| Formula | System | Method | Remark | Result |
|---|---|---|---|---|
| rhombohedral MoS2 | interstitial titanium atom, μi = μi(pure element) for every species | HSE06 | a lower state may be missing; a hybrid suits this metal reservoir poorly; not checked against measurements | E_form (EF at midgap) -0.10 eV; stable charge state q at midgap EF 2 e; defect formation energy ΔHD,q (q = +2, EF = EV) -1.43 eV; defect formation energy ΔHD,q (q = +1, EF = EV) -0.44 eV; defect formation energy ΔHD,q (q = 0, EF = EV) 0.73 eV |
| amorphous Si3N4 with 4.3 NH2 and 4.3 NH per nm² | reaction N-H* + MoO2Cl2 → N-MoO2Cl* + HCl at a full inhibitor layer of 1,2,4-triazole (bound by triazole + NH2* → C2H2N3* + NH3; 3.4 per nm²), less one molecule per cell,, 1.16 nm² cell, gas at 10 Pa | transition-state theory on r2SCAN+rVV10 | not checked against measurements; its edge-sharing tetrahedra may be unusually reactive; one patch of a glass that a learned potential made; the slab has a lower form; with estimated vibrations | Arrhenius Ea of the reaction from the adsorbed state at 400 °C 1.71 eV; log₁₀ of the Arrhenius prefactor for the surface reaction starting from the adsorbed state, in s⁻¹, at 400 °C 13.2; common logarithm of the forward reaction rate coefficient (per second, from the adsorbed state) at 400 °C 0.4; log10 of the back-reaction rate constant in s⁻¹ at 400 °C 12.3; log10 γ (γ = reaction probability per collision) at 400 °C -6.8 |
| aqueous reaction H2O + H15FOSi10 (SMILES O[Si]1(F)[SiH]2[SiH2][SiH]3[SiH2][SiH]([SiH2]2)[SiH2][SiH]1[SiH2]3) → H17FO2Si10 (SMILES O[Si](O)(F)[SiH]1[SiH2][SiH]2[SiH2][SiH2][SiH2][SiH]([SiH2]2)[SiH2]1) | undissociated solutes at 1 mol L⁻¹ in pure water, no explicit solvent molecules | LC-ωPBE-D3(BJ)/SMD//B3LYP-D4 | checked against only a few measurements | free energy of reaction ΔGr (T = 25 °C) -62.8 kJ mol⁻¹ |
| gaseous InCl3(NMe3) | name: trichloro(trimethylamine)indium | ωB97X-D3(BJ) | - | E_ZPE 3.482 eV |
| bare Cu(111) | intact adsorbed CpH, coverage 1.14 per nm² | r2SCAN on r2SCAN+rVV10 geometries | - | Φ (with adsorbate) 3.72 eV |
| outward H diffusion at Ir(111) | H coverage 1.7 nm⁻², lowest-energy subsurface site (depth ≤ 2.15 Å) → lowest-energy adsorption site, no tunneling correction | rev-vdW-DF2 + harmonic transition-state theory | - | base-10 logarithm of the rate constant in s⁻¹ at 200 °C 12.8; base-10 logarithm of the rate constant in s⁻¹ at 300 °C 12.9; base-10 logarithm of the rate constant in s⁻¹ at 400 °C 12.9 |
| the aqueous conversion of [Hf(NO2)(OH)3(H2O)2] (distorted octahedral, singlet, ligand bound by 1 O) to [Hf(NO2)(OH)3(H2O)] (octahedral, singlet, ligand bound by 2 O) | balanced by liquid water; ligand, in any protonation state: nitrite | r2SCAN-D4/SMD//B3LYP-D4 with no outer waters | not checked against measurements | ΔG°(25 °C) 8.3 kJ mol⁻¹ |
| Cl-loss channel forming WBr⁻ in DEA to gaseous WClBr | - | ωB97M-V//ωB97X-D3(BJ) | not checked against measurements; a ground state's spin is unsure | thermochemical threshold at 0 K 2.81 eV |